First-principles data

Within r2SCAN, Zr4AsP3 (space group R-3m, rhombohedral) is found to have a zirconium 4d density of states at the Fermi energy per eV per zirconium atom of 0.71, an arsenic 4s density of states at the Fermi energy per eV per arsenic atom of 0.009, an arsenic 4p density of states at the Fermi energy per eV per arsenic atom of 0.13 and a phosphorus 3p density of states at the Fermi energy per eV per phosphorus atom of 0.095. Cu8Zn2Al (space group C2/m) was studied in r2SCAN, where its copper 3d density of states at the Fermi energy per eV per copper atom equals 0.084, its zinc 3d density of states at the Fermi energy per eV per zinc atom equals 0.008 and its aluminum 3p density of states at the Fermi energy per eV per aluminum atom equals 0.44. GdPdIn intermetallic (space group P-62m, hexagonal) was studied in r2SCAN, where its gadolinium 5d density of states at the Fermi energy per eV per gadolinium atom equals 0.66, its gadolinium 4f density of states at the Fermi energy per eV per gadolinium atom equals 0.052, its palladium 4d density of states at the Fermi energy per eV per palladium atom equals 0.15, its indium 5s density of states at the Fermi energy per eV per indium atom equals 0.027 and its indium 5p density of states at the Fermi energy per eV per indium atom equals 0.57. Within r2SCAN, TaNbC (space group C2/m) is found to have a tantalum 5d density of states at the Fermi energy per eV per tantalum atom of 0.28, a niobium 4d density of states at the Fermi energy per eV per niobium atom of 0.36 and a carbon 2p density of states at the Fermi energy per eV per carbon atom of 0.029.